Calculated properties

surface-hydroxylated m-HfO2(-111) (2.3 OH_t and 2.3 OH_br per nm²), surface Hf atom (bonded to 6 O, and to Cl of the adsorbate; 1.6 Å below the adsorbate-free surface's top heavy atom; one of 3 alike) beside reacted SiCl4 (split into Cl3Si (on Hf and O) and Cl (on Hf)), surface coverage 0.76 nm⁻² by r2SCAN on r2SCAN+rVV10 geometries (remark: other products may be lower) => Q_Bader of Hf (ground state) 2.63 e, Bader atomic charge q(Hf) in the core-hole final state, hole charge counted 2.77 e, peak-to-peak variation of the initial-state hafnium 4f7/2 shift among like atoms 0.23 eV